BaMnO8P2 in C2/m | r2SCAN+SOC | orbital moments (spins along [−0.37 0.07 1], Mn) -0.016 μB | orbital moments (spins along [2 −1 1], Mn) -0.017 μB
manganese perrhenate in C2/m | r2SCAN+SOC | orbital moments (spins along [1 0 −1], Mn) 0.003 μB | orbital moments (spins along [1 0 −1], Re) -0.005 μB